With HSE06 on r2SCAN geometries, we obtain for an O atom (bonded to 1 In, 1 Ga and 2 Zn; 3.23 Å from the defect) at an O vacancy (charge +2; the missing O was bonded to 4 Zn; nearest metals Zn at 2.0 Å, Zn at 2.1 Å, Zn at 2.2 Å, Zn at 2.8 Å and Zn at 3.3 Å) in amorphous In-Ga-Zn oxide (In:Ga:Zn = 1:1:4) (remark: such values missed their lab check; a learned potential made the glass; the sign means little, as η is near 1) a C_Q(¹⁷O) of 2.15 MHz.

With HISS, we obtain for O vacancy in a-InGaZnO$_4$ (quench rate 270 K/ps) (168-atom sample no. 7, Fermi level at the conduction band minimum, against ½O2) (remark: a learned potential made the glass; not checked against measurements; corrected for the glass's own relaxation) a formation energy of the energetically most favourable site, charge +2 of 2.83 eV.

Calculations on substitutional B on one Si site 4.4 Å below the Si-terminated (112) surface of tetragonal WSi$_2$ with r2SCAN+rVV10 on rescaled rev-vdW-DF2 geometries (remark: the same calculation in rev-vdW-DF2 missed its lab check on pure metals) yield a B-on-Si defect formation energy E$_f$ (chemical potentials: gas-phase BH$_3$ − 3/2 H$_2$ for B, elemental solid for Si) of 0.73 eV.

With PBEsol on HSE06 geometries, we obtain for substitutional Sn on the Si site in β-trisilicon tetranitride (charge -1, spin 1/2, about Cs symmetry, nucleus: Sn with 4 N at 2.03 to 2.11 Å, part of the defect and with the most spin) (remark: this charge is never the stable one; the isotropic part lacks core polarization) a ¹¹⁹Sn isotropic hyperfine parameter of -11473 MHz and an anisotropic ¹¹⁹Sn hyperfine coupling constant b (A∥ = a + 2b) of -151 MHz.

Calculations on Na on Cu's site in CuAl2 [I4/mcm] with optB86b-vdW on r2SCAN geometries (remark: not checked against measurements) yield a dissolution energy of Na with elemental bulk Na and Cu as reference states of 2.77 eV.

With PBEsol on r2SCAN+rVV10 geometries, we obtain for perovskite SrTiO$_3$ with 1 Ga and 1 Ta both substituting for Ti per 4 formula units (lowest arrangement found, stress-free, space group P4, pseudocubic axes a ≤ b ≤ c) (remark: not checked against measurements) an average a-axis dynamical effective charge of strontium of 2.53 e, an average Sr Born charge Z* parallel to b of 2.53 e, a mean Born effective charge Z*$_{cc}$ of Sr of 2.64 e, an average a-axis dynamical effective charge of tantalum of 8.02 e, an average Ta Born charge Z* parallel to b of 8.02 e and a mean Born effective charge Z*$_{cc}$ of Ta of 6.40 e.

Calculations on the aqueous cleavage of the Si-Si bond of Si(AsH2)(SiH3)(OH)-SiH3 (a cluster model of silicon with arsenic) by OH⁻ (3 further explicit waters, etchant at 1 mol/L, associative path) with ωB97M-V/SMD//B3LYP-D4 (remark: this method missed its lab check) yield a contribution of the gas-phase electronic energy to Δ‡G at T = 25 °C of 20.1 kJ mol⁻¹, an implicit solvation term in ΔG‡ (25 °C) of 23.4 kJ mol⁻¹, a ΔZPVE term in ΔG‡ (25 °C) of 0.4 kJ mol⁻¹, a thermal enthalpy contribution to the Gibbs free energy of activation at 25 °C of -6.4 kJ mol⁻¹ and an entropic component of the activation free energy (−TΔS, 25 °C) of 17.1 kJ mol⁻¹.

Calculations on a vacuum-separated Hf$_{0.5}$Zr$_{0.5}$O$_2$ (101) slab containing 3 cation planes and constructed from the tetragonal structure (space group P42/nmc) (indexed on a 3.6 × 3.6 × 5.2 Å cell, Hf and Zr in alternate planes, in-plane lattice relaxed, with areas as cut, bare) with one-shot HSE06 on r2SCAN+rVV10 orbitals and geometries (remark: not checked against measurements; the film left that phase as it relaxed, and what it became depends on the search; the k-mesh can miss a band edge) yield a VBM depth below the mean vacuum level of the two faces of 8.33 eV, an EA (average of both surfaces) of 2.73 eV and a calculated E$_{gap}$ (counting any surface states) of 5.60 eV.